We ran r2SCAN+rVV10 on potassium astatide [No. 225] and found that its 11 component of the elastic stiffness tensor in Voigt notation is 32.7 GPa, its 12 component of the elastic stiffness tensor in Voigt notation is 2.6 GPa and its 44 component of the elastic stiffness tensor in Voigt notation is 3.2 GPa.
We ran r2SCAN meta-GGA on BaV2As2 (barium vanadium arsenide) [No. 139] and found that its 11 component of the elastic stiffness tensor in Voigt notation is 99.8 GPa, its 12 component of the elastic stiffness tensor in Voigt notation is 33.7 GPa, its 13 component of the elastic stiffness tensor in Voigt notation is 45.5 GPa, its 33 component of the elastic stiffness tensor in Voigt notation is 107 GPa, its 44 component of the elastic stiffness tensor in Voigt notation is 39.5 GPa and its 66 component of the elastic stiffness tensor in Voigt notation is 42.4 GPa.
When ZrVAl intermetallic [No. 74] is calculated with r2SCAN meta-GGA, the 11 component of the elastic stiffness tensor in Voigt notation is 162 GPa, the 12 component of the elastic stiffness tensor in Voigt notation is 64.9 GPa, the 13 component of the elastic stiffness tensor in Voigt notation is 82.8 GPa, the 22 component of the elastic stiffness tensor in Voigt notation is 216 GPa, the 23 component of the elastic stiffness tensor in Voigt notation is 74.1 GPa and the 33 component of the elastic stiffness tensor in Voigt notation is 195 GPa.
We ran r2SCAN+rVV10 on NaBa2O (sodium barium oxide) [No. 67] and found that its 11 component of the elastic stiffness tensor in Voigt notation is 33.7 GPa, its 12 component of the elastic stiffness tensor in Voigt notation is 7.1 GPa, its 13 component of the elastic stiffness tensor in Voigt notation is 4.8 GPa, its 22 component of the elastic stiffness tensor in Voigt notation is 13.8 GPa, its 23 component of the elastic stiffness tensor in Voigt notation is 7.2 GPa and its 33 component of the elastic stiffness tensor in Voigt notation is 16.4 GPa.
When Y4Au9Al13 intermetallic [No. 187] is calculated with r2SCAN meta-GGA, the 11 component of the elastic stiffness tensor in Voigt notation is 165 GPa, the 12 component of the elastic stiffness tensor in Voigt notation is 96.2 GPa, the 13 component of the elastic stiffness tensor in Voigt notation is 88.3 GPa, the 33 component of the elastic stiffness tensor in Voigt notation is 168 GPa and the 44 component of the elastic stiffness tensor in Voigt notation is 56.2 GPa.
We ran r2SCAN meta-GGA on La2Fe2Ge2N [No. 12] and found that its 11 component of the elastic stiffness tensor in Voigt notation is 192 GPa, its 12 component of the elastic stiffness tensor in Voigt notation is 38.2 GPa, its 13 component of the elastic stiffness tensor in Voigt notation is 37.4 GPa, its 22 component of the elastic stiffness tensor in Voigt notation is 159 GPa, its 23 component of the elastic stiffness tensor in Voigt notation is 81.1 GPa and its 33 component of the elastic stiffness tensor in Voigt notation is 118 GPa.
When orthopyroxene zinc metasilicate is calculated with r2SCAN meta-GGA, the 44 component of the elastic stiffness tensor in Voigt notation is 59.1 GPa, the 55 component of the elastic stiffness tensor in Voigt notation is 53.2 GPa and the 66 component of the elastic stiffness tensor in Voigt notation is 44.2 GPa.
We ran r2SCAN meta-GGA on TaNb4Cu4Si4 (tantalum niobium copper silicide) [No. 87] and found that its 11 component of the elastic stiffness tensor in Voigt notation is 317 GPa, its 12 component of the elastic stiffness tensor in Voigt notation is 143 GPa, its 13 component of the elastic stiffness tensor in Voigt notation is 136 GPa, its 33 component of the elastic stiffness tensor in Voigt notation is 310 GPa, its 44 component of the elastic stiffness tensor in Voigt notation is 136 GPa and its 66 component of the elastic stiffness tensor in Voigt notation is 118 GPa.
When BaSrCuO3 [C2/m] is calculated with r2SCAN meta-GGA, the 46 component of the elastic stiffness tensor in Voigt notation is 3.2 GPa.
When C10H5F4MnO2 [No. 2] is calculated with r2SCAN+rVV10, the 11 component of the elastic stiffness tensor in Voigt notation is 23.5 GPa, the 12 component of the elastic stiffness tensor in Voigt notation is 6.9 GPa, the 13 component of the elastic stiffness tensor in Voigt notation is 8.1 GPa, the 22 component of the elastic stiffness tensor in Voigt notation is 17.8 GPa, the 23 component of the elastic stiffness tensor in Voigt notation is 11.7 GPa and the 33 component of the elastic stiffness tensor in Voigt notation is 23.8 GPa.
We ran r2SCAN+rVV10 on C8H8Cl2O4S [No. 2] and found that its 44 component of the elastic stiffness tensor in Voigt notation is 10.2 GPa, its 55 component of the elastic stiffness tensor in Voigt notation is 6.0 GPa, its 66 component of the elastic stiffness tensor in Voigt notation is 6.8 GPa, its 14 component of the elastic stiffness tensor in Voigt notation is 0.9 GPa, its 15 component of the elastic stiffness tensor in Voigt notation is 1.1 GPa and its 16 component of the elastic stiffness tensor in Voigt notation is 1.4 GPa.
We ran r2SCAN meta-GGA on Sc2WNi9 intermetallic [No. 123] and found that its 11 component of the elastic stiffness tensor in Voigt notation is 283 GPa, its 12 component of the elastic stiffness tensor in Voigt notation is 141 GPa, its 13 component of the elastic stiffness tensor in Voigt notation is 144 GPa, its 33 component of the elastic stiffness tensor in Voigt notation is 275 GPa, its 44 component of the elastic stiffness tensor in Voigt notation is 115 GPa and its 66 component of the elastic stiffness tensor in Voigt notation is 107 GPa.